Formula, Symmetry, Case, Method, Remark, Result
alpha-Al2O3, -, "Ta interstitial (Ta_i), net spin 2 μB at charge +1 and 1 μB at charge 0", HISS + one-dimensional multiphonon theory with HSE06 coupling, "from an extrapolated curve; other routes probably dominate; such values missed their lab check badly, and real capture can be far faster", electron capture cross section by direct multiphonon emission at 300 K for the defect in charge state +1 2.3e-15 cm²
A-La2O3, -, "substitutional vanadium on the La site, net spin 2 μB at charge 0 and 3 μB at charge -1", HSE06 + one-dimensional multiphonon theory, "one vibration describes it poorly; from an extrapolated curve; other routes probably dominate; such values missed their lab check badly, and real capture can be far faster", "electron capture cross section by direct multiphonon emission at 300 K for the defect in charge state 0 1.8e-18 cm²; electron capture cross section by direct multiphonon emission at 150 K for the defect in charge state 0 7.8e-19 cm²; electron capture cross section by direct multiphonon emission at 450 K for the defect in charge state 0 2.9e-18 cm²; electron capture coefficient Cn at 300 K by direct multiphonon capture, initial charge state 0 2e-11 cm³/s; thermal activation energy of σn near 300 K, electron capture at q = 0 0.04 eV"
wurtzite GaN, P63mc, "Ge on Ga's site next to Mn on Ga's site, net spin 4 μB at charge +1 and 5 μB at charge 0", HSE06 + one-dimensional multiphonon theory, "other routes probably dominate; such values missed their lab check badly, and real capture can be far faster", "electron capture cross section by direct multiphonon emission at 300 K for the defect in charge state +1 2.7e-20 cm²; electron capture cross section by direct multiphonon emission at 150 K for the defect in charge state +1 1.8e-20 cm²; electron capture cross section by direct multiphonon emission at 450 K for the defect in charge state +1 7.3e-20 cm²; electron capture coefficient Cn at 300 K by direct multiphonon capture, initial charge state +1 7.1e-13 cm³/s; thermal activation energy of σn near 300 K, electron capture at q = +1 0.05 eV"
rutile TiO2, -, "substitutional Os on the Ti site (Os_Ti), net spin 2 μB at charge 0 and 1 μB at charge -1", DD-r2SCAN + one-dimensional multiphonon theory with HSE06 coupling, "the carrier changes its orbital on the way; depends on the cell's size; from an extrapolated curve; such values missed their lab check badly, and real capture can be far faster", electron capture cross section by direct multiphonon emission at 300 K for the defect in charge state 0 1.3e-16 cm²